Computed values

ordered GeSe0.25S0.75 (space group P-1), substitutional nitrogen impurity at the sulfur site, an ordered alloy, on the 2i site with 3 Ge neighbours at a mean 2.44 Å
functional: DFT-HSE06
remark: this charge state isn't settled
distance from the N atom to its nearest neighbour, Ge (charge +1): 1.91 Å
displacement of the N atom from the lattice site (charge +1): 0.55 Å